First-principles data

When La2Y9Sc (P4/mmm, No. 123) is calculated with r2SCAN, the bulk modulus is 37 GPa.

We ran r2SCAN+rVV10 on La6SbAs2Te3 (C2/m, No. 12) and found that its elastic constant (C46) is -10.6 GPa.